Compound; Symmetry; Method; Remark; Formation energy referenced to the Pnma phases of InAlS2 and InAlSe2 [meV atom⁻¹]
In4Al4Se7S; Pm, #6; HSE06; doubtful: it includes the strain energy of another functional's geometry; -1.779